mBEEF run on CrAuSe4 [P2/m] finished: largest spin moment on one atom = 3.130 μB
HSE06 run on ZrCuGaGe [P4/nmm], neutral H interstitial, 32-atom cell finished: density of states within about 0.4 eV of the Fermi level = 0.365 states/eV per atom
PBEsol+DMFT run on intermetallic FeCo₂Pt [P4/mmm], zinc-for-iron substitution (ZnFe), 25% Zn-doped finished: largest lasting moment of a d shell in the paramagnet = 2.441 μB, largest instantaneous moment of a d shell = 2.727 μB
PBEsol run on PdS [P-3m1], As substituting for S, under +2% of biaxial strain in the (0001) plane, 1 in 18 finished: lattice constant a = 3.658 Å, lattice constant c = 5.549 Å, mean distance from the doped site to its 6 nearest neighbours = 2.540 Å, change in volume per atom = 0.247 %
r²SCAN+rVV10 run on Mn₂CoO₆ (manganese cobalt oxide) [C2/m] (remark: not the ground state) finished: volume = 10.2 Å³ per atom
PBEsol run on CsFrTeCl₆ [F4̄3m] finished: hole mass (harmonic mean over directions) = 2.133 m_e, shear modulus (Hill average) = 6.08 GPa, Young's modulus (Hill average) = 15.41 GPa, highest zone-centre vibration of the computed cell = 278.4 cm⁻¹, energy of mixing from Fr2TeCl6 and Cs2TeCl6 in the Fm-3m structure = 0.331 meV/atom, Poisson's ratio (Hill average) = 0.268
r²SCAN+SOC run on La₂PTe [R3̄m], neutral tellurium vacancy (VTe), 28-atom simulation cell, with respect to the elemental phases (remark: doubtful: it includes the strain energy of another functional's geometry) finished: defect formation energy = 4.40 eV
optB88-vdW run on LiSbS [P21/m], Bi substituting for S, 1 in 8 finished: net spin moment of the cell = 0.953 μB, largest spin moment on one atom = 0.405 μB
r2SCAN run on Al₅GaN₄P₂ [P3m1], neutral nitrogen vacancy (VN) (site 1 of 4), 36-atom supercell finished: mean outward shift of the defect site's first shell of neighbours = 0.056 Å, largest shift of a host atom = 0.164 Å
PBEsol run on La₃Y₃ScSe₈ (lanthanum yttrium scandium selenide) [R3̄m], neutral scandium antisite on the selenium site (ScSe) (5-fold site), 30-atom simulation cell, with respect to the elemental phases finished: defect formation energy = 3.66 eV
LDA run on Sb4STe5, As substituting for Te (site 3 of 3) in a sheet, 1 in 10 (remark: doubtful: it includes the strain energy of another functional's geometry) finished: substitution energy = 0.72 eV
HSE06 run on TlTaSe3 [Pnma] finished: theoretical smallest direct gap = 0.954 eV
r2SCAN run on Mg4Y3Cu2 [C2/m], (100) surface, 7.7 Å film finished: mean distance to the nearest neighbour = 2.789 Å, distance between the film's outermost nuclei = 6.073 Å, shortest distance between two atoms = 2.663 Å
WC run on diindium tritelluride [R3̄c] finished: theoretical band gap = 0.00 eV [expt.: In2Te3 (F-43m): band gap = 1.0 eV (298 K)]
PBEsol run on RhSn2 [I4/mcm], (101) surface, 8.5 Å film (remark: doubtful) finished: density of states within about 0.2 eV of the Fermi level = 0.562 states/eV per atom
HSE06+D3 run on Sn₂ZnO₃ (tin zinc oxide) [Pmmn], two-dimensional structure, 1L finished: theoretical smallest direct gap = 3.669 eV
CHGNet 0.3.0 (machine-learned potential) run on Mg7CuSi4 [P-1], close pair finished: interaction energy of the pair (negative for attraction) = 0.019 eV
HSE06 run on half-Heusler BiPdGd finished: largest spin moment on one atom = 7.079 μB
vdW-DF2 run on intermetallic MgTi₂Sn [P4/mmm] finished: density of states within about 0.4 eV of the Fermi level = 1.046 states/eV per atom
r2SCAN run on HfZr2Rh2NiAl3 [Amm2], (010) surface, 18.2 Å film finished: work function = 3.75 eV
PET-MAD-S 1.6 (machine-learned potential) run on intermetallic TiVMoPt(110) [F4̄3m], film thickness 6.5 Å finished: surface energy = 2.55 J/m²
PBEsol run on zirconium oxide(110) [Pca2₁], film thickness 10.9 Å finished: theoretical band gap = 3.53 eV [expt.: ZrO2 (phase not stated): band gap = 5.8 eV (gate oxide)]
HSE06 run on Ag₂Pt₄Se₃S₃ [P3m1] finished: mean electron mass = 0.24 electron masses
r²SCAN+SOC run on Lu₃Ru₂Ge₃ (lutetium ruthenium germanide) [Cmcm] (remark: doubtful: it includes the strain energy of another functional's geometry) finished: energy of formation = -0.83 eV per atom
LDA run on alpha-germanium monoselenide, iron-for-germanium substitution (FeGe), site fraction 1/16 (remark: doubtful: it includes the strain energy of another functional's geometry) finished: substitution energy = 1.83 eV
r²SCAN+rVV10 run on MnIrCl₆ (manganese iridium chloride) [C2], two-dimensional structure, N = 2 layers finished: largest spin moment on one atom = 4.027 μB
PBEsol run on Ge₃P₄ [P4̄3m], neutral copper in an interstitial position (Cuᵢ), in the germanium-rich limit, using a cell of 28 atoms (remark: doubtful) finished: defect formation energy = -0.74 eV
HSE06 run on LiLa₂RuO₆ (lithium lanthanum ruthenium oxide) [P2₁/c], neutral lanthanum vacancy (VLa), 40-atom simulation cell, with respect to the elemental phases (remark: not the ground state; doubtful: it includes the strain energy of another functional's geometry) finished: defect formation energy = 12.66 eV
PBEsol run on intermetallic V₅MnFe₄(110) [P4/mmm], film thickness 8.0 Å finished: theoretical band gap = 0.00 eV
LDA run on ScCu₄P₂ (scandium copper phosphide) [R3̄m], (112̄0) surface plane, film thickness 9.8 Å finished: work function = 4.72 eV
rev-vdW-DF2 run on Sr2Ag2In, (101) film, about 9 Å thick (on the ordered crystal's own axes), with Ba for the outermost Sr finished: work function = 2.56 eV
vdW-DF-cx run on intermetallic BaMg₅Ga₂ [Immm], neutral barium vacancy (VBa), 32-atom simulation cell, with respect to the elemental phases (remark: doubtful: it includes the strain energy of another functional's geometry) finished: defect formation energy = 3.49 eV